β-Al0.5In0.25Ga1.25O3–β-Ga0.5Al1.5O3 heterointerface, strained to β-Al1.5In0.25Ga0.25O3 (010)
functional: a dielectric-dependent hybrid with spin–orbit coupling
conduction band offset ΔE_c (positive if lower in the first layer): 1.35 eV
calculated bandgap of the first layer: 5.23 eV
calculated bandgap of the second layer: 6.88 eV

In0.6875Ga0.3125As0.75P0.25/In0.375Al0.625As on InP(001)
functional: HSE06 with spin–orbit coupling
conduction band offset ΔE_c (positive if lower in the first layer): 0.683 eV
valence band offset ΔE_v (positive if lower in the second layer): 0.205 eV
calculated bandgap of the first layer: 0.723 eV
calculated bandgap of the second layer: 1.61 eV

β-Al0.5In0.25Ga1.25O3–β-Al1.5In0.25Ga0.25O3 heterointerface, strained to β-Ga2O3 (001)
functional: a dielectric-dependent hybrid with spin–orbit coupling
conduction band offset ΔE_c (positive if lower in the first layer): 0.669 eV
calculated bandgap of the first layer: 5.16 eV
calculated bandgap of the second layer: 6.21 eV

InAs–Al0.6875Ga0.3125As0.25Sb0.75 heterointerface, strained to InP (001)
functional: HSE06 with spin–orbit coupling
conduction band offset ΔE_c (positive if lower in the first layer): 1.15 eV
valence band offset ΔE_v (positive if lower in the second layer): -0.248 eV
calculated bandgap of the first layer: 0.319 eV
calculated bandgap of the second layer: 1.22 eV

In0.875Ga0.125As/Al0.5Ga0.5As0.25Sb0.75 on In0.375Al0.625As(001)
functional: HSE06 with spin–orbit coupling
conduction band offset ΔE_c (positive if lower in the first layer): 1.04 eV
valence band offset ΔE_v (positive if lower in the second layer): -0.338 eV
calculated bandgap of the first layer: 0.376 eV
calculated bandgap of the second layer: 1.08 eV

Si/Si0.96875Sn0.03125 on Si(001)
functional: HSE06 with spin–orbit coupling
conduction band offset ΔE_c (positive if lower in the first layer): -0.0109 eV
valence band offset ΔE_v (positive if lower in the second layer): -0.141 eV
calculated bandgap of the first layer: 1.12 eV
calculated bandgap of the second layer: 0.971 eV

InAs0.5625P0.4375/In0.4375Al0.5625As0.75P0.25 on InP(001)
functional: HSE06 with spin–orbit coupling
conduction band offset ΔE_c (positive if lower in the first layer): 0.672 eV
valence band offset ΔE_v (positive if lower in the second layer): 0.231 eV
calculated bandgap of the first layer: 0.767 eV
calculated bandgap of the second layer: 1.67 eV

GaSb/AlSb on AlAs0.25Sb0.75(001)
functional: HSE06 with spin–orbit coupling
conduction band offset ΔE_c (positive if lower in the first layer): 0.242 eV
valence band offset ΔE_v (positive if lower in the second layer): 0.453 eV
calculated bandgap of the first layer: 0.650 eV
calculated bandgap of the second layer: 1.34 eV
measured: the interface of GaSb with AlSb: conduction band offset 0.5 eV (AlSb's edge is the higher, superlattice), valence band offset 0.4 eV (in size, superlattice, photoemission)

Ga0.875In0.125As–In0.5625Al0.125Ga0.3125P heterointerface, strained to Ga0.875In0.125As (001)
functional: HSE06 with spin–orbit coupling
conduction band offset ΔE_c (positive if lower in the first layer): 0.367 eV
valence band offset ΔE_v (positive if lower in the second layer): 0.535 eV
calculated bandgap of the first layer: 1.05 eV
calculated bandgap of the second layer: 1.95 eV

Ga0.3125In0.6875As–InAs heterointerface, strained to In0.75Al0.25As (001)
functional: HSE06 with spin–orbit coupling
conduction band offset ΔE_c (positive if lower in the first layer): -0.0399 eV
valence band offset ΔE_v (positive if lower in the second layer): -0.0494 eV
calculated bandgap of the first layer: 0.405 eV
calculated bandgap of the second layer: 0.316 eV

Zn0.4375Cd0.5625Se/Zn0.375Mg0.625Se0.875Te0.125 on InP(001)
functional: HSE06 with spin–orbit coupling
conduction band offset ΔE_c (positive if lower in the first layer): 0.752 eV
valence band offset ΔE_v (positive if lower in the second layer): 0.138 eV
calculated bandgap of the first layer: 1.68 eV
calculated bandgap of the second layer: 2.57 eV

Ge0.1875Si0.8125–Ge0.40625Si0.59375 heterointerface, strained to Si (001)
functional: HSE06 with spin–orbit coupling
conduction band offset ΔE_c (positive if lower in the first layer): 0.0821 eV
valence band offset ΔE_v (positive if lower in the second layer): -0.232 eV
calculated bandgap of the first layer: 0.980 eV
calculated bandgap of the second layer: 0.831 eV

In0.5625Al0.0625Ga0.375As/In0.4375Al0.5625As0.1875P0.8125 on InP(001)
functional: HSE06 with spin–orbit coupling
conduction band offset ΔE_c (positive if lower in the first layer): 0.601 eV
valence band offset ΔE_v (positive if lower in the second layer): 0.455 eV
calculated bandgap of the first layer: 0.691 eV
calculated bandgap of the second layer: 1.75 eV

Zn0.75Mg0.25Se/AlP on AlAs0.5625P0.4375(110)
functional: HSE06 with spin–orbit coupling
remark: this method failed a lab check: barrier for electrons
conduction band offset ΔE_c (positive if lower in the first layer): -0.224 eV

Al0.875In0.125As–GaSb0.9375As0.0625 heterointerface, strained to InP (001)
functional: HSE06 with spin–orbit coupling
conduction band offset ΔE_c (positive if lower in the first layer): 0.176 eV
valence band offset ΔE_v (positive if lower in the second layer): -1.17 eV
calculated bandgap of the first layer: 1.68 eV
calculated bandgap of the second layer: 0.688 eV

InP0.4375As0.5625–In0.75Al0.25As0.5P0.5 heterointerface, strained to InP (001)
functional: HSE06 with spin–orbit coupling
conduction band offset ΔE_c (positive if lower in the first layer): 0.366 eV
valence band offset ΔE_v (positive if lower in the second layer): 0.245 eV
calculated bandgap of the first layer: 0.767 eV
calculated bandgap of the second layer: 1.38 eV

PbTiO3–SrSnO3 heterointerface, strained to PrScO3 (001)
functional: a dielectric-dependent hybrid with spin–orbit coupling
remark: this method failed a lab check: barrier for electrons
conduction band offset ΔE_c (positive if lower in the first layer): 0.247 eV

InAs–Al0.5In0.5As heterointerface, strained to InP (001)
functional: HSE06 with spin–orbit coupling
conduction band offset ΔE_c (positive if lower in the first layer): 0.694 eV
valence band offset ΔE_v (positive if lower in the second layer): 0.417 eV
calculated bandgap of the first layer: 0.319 eV
calculated bandgap of the second layer: 1.43 eV

In0.625Ga0.375Sb/In0.5625Al0.375Ga0.0625Sb on In0.25Al0.75Sb(001)
functional: HSE06 with spin–orbit coupling
conduction band offset ΔE_c (positive if lower in the first layer): 0.458 eV
valence band offset ΔE_v (positive if lower in the second layer): 0.175 eV
calculated bandgap of the first layer: 0.177 eV
calculated bandgap of the second layer: 0.810 eV

CdSe–Zn0.625Mg0.375Se0.375Te0.625 heterointerface, strained to Zn0.125Cd0.875Se (001)
functional: HSE06 with spin–orbit coupling
conduction band offset ΔE_c (positive if lower in the first layer): 1.14 eV
valence band offset ΔE_v (positive if lower in the second layer): -0.371 eV
calculated bandgap of the first layer: 1.37 eV
calculated bandgap of the second layer: 2.14 eV

Ga0.1875In0.8125As–In0.4375Al0.5625As0.9375Sb0.0625 heterointerface, strained to InAs (001)
functional: HSE06 with spin–orbit coupling
conduction band offset ΔE_c (positive if lower in the first layer): 0.635 eV
valence band offset ΔE_v (positive if lower in the second layer): 0.0949 eV
calculated bandgap of the first layer: 0.262 eV
calculated bandgap of the second layer: 0.992 eV

Ge0.90625Si0.09375–GaAs heterointerface, strained to GaAs (110)
functional: HSE06 with spin–orbit coupling
remark: this method failed a lab check: barrier for electrons
conduction band offset ΔE_c (positive if lower in the first layer): 0.0265 eV

AlP/In0.125Ga0.875P on AlAs0.0625P0.9375(001)
functional: HSE06 with spin–orbit coupling
conduction band offset ΔE_c (positive if lower in the first layer): 0.586 eV
valence band offset ΔE_v (positive if lower in the second layer): -0.625 eV
calculated bandgap of the first layer: 2.23 eV
calculated bandgap of the second layer: 2.19 eV

Ga0.25In0.75As–InP heterointerface, strained to AlAs0.25Sb0.75 (001)
functional: HSE06 with spin–orbit coupling
conduction band offset ΔE_c (positive if lower in the first layer): 0.457 eV
valence band offset ΔE_v (positive if lower in the second layer): 0.318 eV
calculated bandgap of the first layer: 0.319 eV
calculated bandgap of the second layer: 1.09 eV

InP–Hg0.1875Zn0.8125Se0.6875Te0.3125 heterointerface, strained to InP (110)
functional: HSE06 with spin–orbit coupling
remark: this method failed a lab check: barrier for electrons
conduction band offset ΔE_c (positive if lower in the first layer): 0.0632 eV

In0.375Ga0.625As/GaAs0.375P0.625 on In0.125Ga0.875As(001)
functional: HSE06 with spin–orbit coupling
conduction band offset ΔE_c (positive if lower in the first layer): 0.517 eV
valence band offset ΔE_v (positive if lower in the second layer): 0.211 eV
calculated bandgap of the first layer: 0.792 eV
calculated bandgap of the second layer: 1.52 eV

Si/Si0.1875Ge0.71875Sn0.09375 on Ge0.99Sn0.01(001)
functional: HSE06 with spin–orbit coupling
conduction band offset ΔE_c (positive if lower in the first layer): 0.786 eV
valence band offset ΔE_v (positive if lower in the second layer): -0.519 eV
calculated bandgap of the first layer: 0.442 eV
calculated bandgap of the second layer: 0.709 eV

CdSe–Cd0.5625Zn0.4375Te heterointerface, strained to ZnTe (001)
functional: HSE06 with spin–orbit coupling
conduction band offset ΔE_c (positive if lower in the first layer): 0.971 eV
valence band offset ΔE_v (positive if lower in the second layer): -0.878 eV
calculated bandgap of the first layer: 1.38 eV
calculated bandgap of the second layer: 1.47 eV

AgNbO3–NaSbO3 heterointerface, strained to NaSbO3 (001)
functional: a dielectric-dependent hybrid with spin–orbit coupling
remark: this method failed a lab check: barrier for electrons
conduction band offset ΔE_c (positive if lower in the first layer): -0.138 eV

GaAs–ZnSe heterointerface, strained to Ge (110)
functional: HSE06 with spin–orbit coupling
remark: this method failed a lab check: barrier for electrons
conduction band offset ΔE_c (positive if lower in the first layer): 0.0566 eV
measured: the interface of GaAs with ZnSe: conduction band offset 150 meV (ZnSe's edge is the higher, film, MBE ZnSe on n-type GaAs; varies with growth conditions, tunable pump photoreflectance)

GaN/AlN on AlN(0001)
functional: HSE06 with spin–orbit coupling
conduction band offset ΔE_c (positive if lower in the first layer): 1.42 eV
calculated bandgap of the first layer: 3.32 eV
calculated bandgap of the second layer: 5.64 eV
measured: the interface of AlN with GaN: conduction band offset 2 eV (AlN's edge is the higher)

LaScO3–SrSnO3 heterointerface, strained to GdScO3 (001)
functional: a dielectric-dependent hybrid with spin–orbit coupling
remark: this method failed a lab check: barrier for electrons
conduction band offset ΔE_c (positive if lower in the first layer): -2.54 eV